{"compound": "Ti2InGa", "space_group": "P4/mmm", "method": "r2SCAN", "optical dielectric constant (real part, 633 nm)": 3.7, "ε″(633 nm)": 17}
{"compound": "SnZnCu₆", "space_group": "No. 187", "method": "r2SCAN", "optical dielectric constant (real part, 633 nm)": -11, "ε″(633 nm)": 5.8}
{"compound": "SnSiP₃", "space_group": "No. 62", "method": "r2SCAN", "optical dielectric constant (real part, 633 nm)": 10, "ε″(633 nm)": 16}
{"compound": "Pt₅TiMg₄", "space_group": "No. 123", "method": "r2SCAN", "optical dielectric constant (real part, 633 nm)": -9.4, "ε″(633 nm)": 17}
{"compound": "Pd3Te4", "space_group": "R-3m", "method": "r2SCAN+rVV10", "optical dielectric constant (real part, 633 nm)": -18, "ε″(633 nm)": 17}
{"compound": "InSc₂S", "space_group": "No. 166", "method": "r2SCAN", "optical dielectric constant (real part, 633 nm)": -2.5, "ε″(633 nm)": 21}
{"compound": "ScPtZn2", "space_group": "Fm-3m", "method": "r2SCAN", "optical dielectric constant (real part, 633 nm)": 2.7, "ε″(633 nm)": 23}
{"compound": "Ga₂Zn₃Mg₈", "space_group": "No. 65", "method": "r2SCAN", "optical dielectric constant (real part, 633 nm)": -7.5, "ε″(633 nm)": 28}
{"compound": "ZnSr₂Si₃", "space_group": "No. 69", "method": "r2SCAN", "optical dielectric constant (real part, 633 nm)": 5.9, "ε″(633 nm)": 4.9}
{"compound": "La₂CaSbN", "space_group": "No. 123", "method": "r2SCAN+rVV10", "optical dielectric constant (real part, 633 nm)": 0.16, "ε″(633 nm)": 2.5}
{"compound": "InCrCo₂", "space_group": "No. 225", "method": "r2SCAN", "optical dielectric constant (real part, 633 nm)": 6.3, "ε″(633 nm)": 20}
{"compound": "CdCu₂Cs₃Br₉", "space_group": "No. 164", "method": "r2SCAN+U+rVV10", "optical dielectric constant (real part, 633 nm)": 0.64, "ε″(633 nm)": 0.75}
{"compound": "Ba2Ge2Bi", "space_group": "Cmmm", "method": "r2SCAN+rVV10", "optical dielectric constant (real part, 633 nm)": 3.8, "ε″(633 nm)": 13}
{"compound": "Bi₂ZnCa", "space_group": "No. 139", "method": "r2SCAN+rVV10", "optical dielectric constant (real part, 633 nm)": 13, "ε″(633 nm)": 14}
{"compound": "ZnPd₂", "space_group": "No. 139", "method": "r2SCAN", "optical dielectric constant (real part, 633 nm)": -8.3, "ε″(633 nm)": 16}
{"compound": "Ag₆Ca₂Ba", "space_group": "No. 191", "method": "r2SCAN", "optical dielectric constant (real part, 633 nm)": -10, "ε″(633 nm)": 11}
{"compound": "Pd₃SrP₂", "space_group": "No. 12", "method": "r2SCAN", "optical dielectric constant (real part, 633 nm)": -4.8, "ε″(633 nm)": 9.3}
{"compound": "Hf₂SbSe₂", "space_group": "No. 166", "method": "r2SCAN+rVV10", "optical dielectric constant (real part, 633 nm)": 7.1, "ε″(633 nm)": 7.5}
{"compound": "SnPtCa", "space_group": "No. 62", "method": "r2SCAN", "optical dielectric constant (real part, 633 nm)": -4.0, "ε″(633 nm)": 12}
{"compound": "InCu₃", "space_group": "No. 139", "method": "r2SCAN", "optical dielectric constant (real part, 633 nm)": -8.7, "ε″(633 nm)": 6.6}
{"compound": "Sc3RuIr2Ge3", "space_group": "Amm2", "method": "r2SCAN", "optical dielectric constant (real part, 633 nm)": 3.2, "ε″(633 nm)": 16}
{"compound": "NiYbB₄", "space_group": "No. 55", "method": "r2SCAN", "optical dielectric constant (real part, 633 nm)": 0.33, "ε″(633 nm)": 14}
{"compound": "La2AuGa2", "space_group": "C2/m", "method": "r2SCAN", "optical dielectric constant (real part, 633 nm)": -0.45, "ε″(633 nm)": 18}
{"compound": "Nb3AuZn", "space_group": "P213", "method": "r2SCAN", "optical dielectric constant (real part, 633 nm)": -5.0, "ε″(633 nm)": 29}
{"compound": "Al₅Rh₆Mg", "space_group": "No. 71", "method": "r2SCAN", "optical dielectric constant (real part, 633 nm)": 0.85, "ε″(633 nm)": 18}
{"compound": "Zn₂Au₂La₃Ge₄", "space_group": "No. 71", "method": "r2SCAN", "optical dielectric constant (real part, 633 nm)": 6.4, "ε″(633 nm)": 20}
{"compound": "Ni2IrZn4", "space_group": "I4/mmm", "method": "r2SCAN", "optical dielectric constant (real part, 633 nm)": -3.4, "ε″(633 nm)": 21}
{"compound": "AlDy₃C", "space_group": "No. 221", "method": "r2SCAN", "optical dielectric constant (real part, 633 nm)": 12, "ε″(633 nm)": 17}
{"compound": "SnGa₈Ag₆", "space_group": "No. 148", "method": "r2SCAN", "optical dielectric constant (real part, 633 nm)": -30, "ε″(633 nm)": 23}
{"compound": "RhNbP₂", "space_group": "No. 62", "method": "r2SCAN", "optical dielectric constant (real part, 633 nm)": 8.2, "ε″(633 nm)": 15}
{"compound": "HfTi5N6", "space_group": "C2/m", "method": "r2SCAN", "optical dielectric constant (real part, 633 nm)": -9.4, "ε″(633 nm)": 2.4}
{"compound": "TiIrCuZn", "space_group": "F-43m", "method": "r2SCAN", "optical dielectric constant (real part, 633 nm)": 9.9, "ε″(633 nm)": 24}